DFT results

Formula, Space group, Theory, Density of states within about 0.2 eV of the Fermi level [states/eV per atom], Spin polarisation near the Fermi level [%], Largest spin moment on one atom [μB]
Ni3PtFe2Re4, "P4mm, No. 99", PBEsol, 1.023, 8.53, 1.998